Calculated properties

- hexafluorobutadiene adsorbed on bare In0.5Ga0.5As(110), coverage 0.69 per nm², intact: HSE06-D3//r²SCAN+rVV10 (remark: the same calculation in r2SCAN+rVV10 missed its lab check; the alloy is an ordered stand-in) adsorption energy (negative if bound) -1.15 eV
- prereaction complex for gas-phase formation of In(CH3O)2F and HF from In(CH3O)F2 and CH3OH by protonolysis, singlet: ωB97X-D3(BJ) entropy relative to the separated reactants at 298 K and 1 bar -149.2 J/(mol K), total Hirshfeld charge of the reactant 1 fragment -0.23 e
- SiMe2(NMe2)2 adsorbed on aminated monoclinic HfO2(001), with 3.8 bridging NH2 and 3.8 bridging OH per nm², coverage 0.95 per nm², intact: RPBE-D3//r²SCAN+rVV10 (remark: not checked against measurements; the surface is metastable, as it has a lower form) adsorption energy (negative if bound) -0.85 eV
- a single Al adatom on Pt(111) under 3% of biaxial tension: transition-state theory on r²SCAN+rVV10 with PBEsol's prefactor (remark: not checked against measurements; the slab's magnetism may be an artefact) adatom hop rate per path along the easy diffusion direction at 25 °C 1.2e+08 s⁻¹, adatom hop rate per path along the easy diffusion direction at 100 °C 1e+09 s⁻¹, adatom hop rate per path along the easy diffusion direction at 250 °C 1.2e+10 s⁻¹, adatom hop rate per path along the easy diffusion direction at 400 °C 4.7e+10 s⁻¹